Simulation summary

* ZnTe with 10^16.75 phosphorus dopant atoms per cubic centimetre, synthesized at 700 °C with the anion share set to 0.4: r²SCAN (remark: an upper limit) log10 of the compensating charge per cm³ 12
* SrPb(BO3)2 (R-3): r²SCAN+rVV10 hole mass in the heaviest direction 6.63 mₑ, holes' distance to the next band at their edge 0.48 eV, electrons' least distance to the next band, among the states near their edge 4.26 eV, holes' least distance to the next band, among the states near their edge 0.09 eV
* SnS with 50% SnSe, doped with 10^19.1 cm⁻³ Na, grown at 450 °C with anion share 1: r²SCAN log10 of the holes per cm³ 19.92, log10 of the compensating charge per cm³ 12.89, log10 of the solubility per cm³ 20.34, supersaturation -0.286 eV
* Ca2CdBr6 (calcium cadmium bromide) (R-3): rev-vdW-DF2 density 3.98 g/cm³, energy above competing phases 10 meV/atom
* ScNi3H (scandium nickel hydride) (Pm-3m): r²SCAN+rVV10 volume 10.1 Å³/atom
* PbFCl-type LaSF, (110) facet: r²SCAN+rVV10 surface energy 0.97 J/m2
* LaRhGe (lanthanum rhodium germanide) (P4/nmm), (001) facet: DFT (r2SCAN) surface energy 0.42 J/m2
* Ni3BiSb2Te (P3m1): DFT (r2SCAN) net moment 0.00 μB/atom